Computed values

## wurtzite GaN [P63mc], interstitial O, charge 0, Cs symmetry
PBEsol at r2SCAN's lattice results
O-N bond distance at the defect site: 1.451 Å

## aqueous cleavage of the Si-O bond of SiF-O at a corner of the cube Si8O12, whose other corners bear H (a cluster model of SiO2) by water, associative reaction in pure water with 3 more waters included explicitly, alternative to the lowest route found
PBE0-D3(BJ)/SMD//B3LYP-D4 results
remark: this method missed its lab check
maximum Gibbs energy rise from the reactants or any minimum to a later transition state at 25 °C: 67.3 kJ/mol

## B-doped layered hexagonal AlN (12.5% of cation sites, layers held flat), unstressed, disorder represented by a single Al42B6N48 quasirandom cell
r2SCAN+rVV10 results
mean Bader charge on Al atoms: 2.52 e
mean Bader charge on B atoms: 2.26 e
mean Bader charge on N atoms: -2.49 e

## reaction Al(acac)I2* → AlI2* + acac* on Al-terminated θ-CuAl2(001), acac: acetylacetonate
harmonic transition-state theory on r2SCAN+rVV10//rev-vdW-DF2 results
remark: the same calculation in rev-vdW-DF2 missed its lab check on barriers; the surface itself rearranges; DFT didn't follow the whole path
log10 of the reverse reaction rate per site in s⁻¹ at unit coverages and 300 °C: 5.6

## amorphous mixed oxide of indium, gallium and zinc in the atomic proportions 1:1:2, O atom (bonded to 2 In and 1 Ga; 3.29 Å from the defect) at an O vacancy (charge +2; the missing O was bonded to 1 In, 1 Ga and 2 Zn; nearest metals Zn at 2.4 Å, Zn at 2.4 Å, Ga at 2.6 Å, Zn at 3.3 Å and Ga at 3.4 Å)
r2SCAN results
remark: not checked against measurements; a learned potential made the glass; includes a lasting rearrangement of the glass; without the cell's charged background, about 0.2 eV higher per unit of positive charge; with the core hole its sign may differ
initial-state contribution to the O 1s binding energy shift from the average over O atoms in the defect-free film: 0.12 eV
initial-state O 1s core-level shift (CLS) from the same atom's binding energy in the pristine structure: 0.02 eV

## reaction Ru(Me-amd)2(CO)2* → Ru(CH3NC(CH3)NCH2)(Me-amd)(CO)2* + H* on Ru(0001) precovered with 10.1 H per nm², 1.59 nm² cell, Me-amd: N,N'-dimethylacetamidinate
RPBE//rev-vdW-DF2 results
remark: the search may have missed a lower arrangement of the layer; any barrier to entering the layer is left out
apparent activation energy relative to the gas-phase reactant: 1.47 eV

## intermetallic Lu3Cu3Ga8 [Immm, orthorhombic], r2SCAN-relaxed structure, a < b < c
r2SCAN + Boltzmann transport with a constant mean free path results
remark: not checked against measurements
[ρ(B) − ρ(0)]/ρ(0) (orbital, B ⊥ J, mean of three axes, Bλ = 100 T nm): 3.9 %
[ρ(B) − ρ(0)]/ρ(0) (orbital, B ⊥ J, mean of three axes, Bλ = 1000 T nm): 75 %
orbital magnetoresistance with field parallel to current (average of three axes, B times mean free path = 100 T nm): 1.6 %
orbital magnetoresistance with field parallel to current (average of three axes, B times mean free path = 1000 T nm): 25 %

## CH2C(CH)NCH adsorbed on Si-terminated CoSi2(111)
r2SCAN+rVV10//rev-vdW-DF2 results
remark: the same calculation in rev-vdW-DF2 missed its lab check
energy of formation from CH4(g), NH3(g) and H2(g): 5.57 eV

## reaction 3 RhCp(CO)2(g) + 4 SiH3CH3(g) → Rh3Si4(s) + 19/5 CpH(g) + 6 CO(g) + 81/10 H2(g)
optB88-vdW//rev-vdW-DF2 results
remark: this method missed its lab check, putting depositions too far uphill
electronic reaction energy ΔE_r: 2.58 eV
thermodynamic driving force as ΔG of reaction at 200 °C, each gas at 1 bar: -4.49 eV
thermodynamic driving force as ΔG of reaction at 300 °C, each gas at 1 bar: -5.75 eV
thermodynamic driving force as ΔG of reaction at 400 °C, each gas at 1 bar: -7.03 eV

## intermetallic Na2Li5Sn4 [R-3m, rhombohedral], relaxed using the r2SCAN functional
LAK + Boltzmann transport with a constant mean free path results
remark: the same calculation in r2SCAN missed its lab check; so anisotropic that a polycrystal's value can lie far from the mean; numerically unsure, as it hardly conducts in one direction
normal Hall coefficient at 295 K (low field along a, negative for n-type conduction): -2.97 ×10⁻¹⁰ m³/C
low-field ordinary R_H (295 K, H ∥ c): -5.49 ×10⁻¹⁰ m³/C
ordinary Hall coefficient R_0 in the weak-field limit at 295 K, averaged over directions (negative for electron-like carriers): -3.81 ×10⁻¹⁰ m³/C

## isolated system of one neutral lithium atom and one neutral vanadium atom, lowest electronic state found, positive when V carries the partial positive charge
scalar-relativistic r2SCAN results
dipole moment with the atoms 0.3 Å apart: 0.44 D
dipole moment with the atoms 0.35 Å apart: 1.64 D
dipole moment with the atoms 0.4 Å apart: 1.78 D
dipole moment with the atoms 0.45 Å apart: 1.98 D
dipole moment with the atoms 0.5 Å apart: 2.22 D
dipole moment with the atoms 0.6 Å apart: 2.66 D

## amorphous-phase HfO2, one H2 molecule, lowest-energy interstitial site of one cell, centre 1.44 Å from the nearest pristine host atom, shortest contact with the host H···O 1.88 Å
r2SCAN+rVV10 results
remark: not checked against measurements; a learned potential made the glass; bonds of the glass change; for the intact gas, which may also react with the glass
dissolution energy (referenced to the free gas, negative if favorable): 0.58 eV
zero-point energy correction to the solution energy: 0.19 eV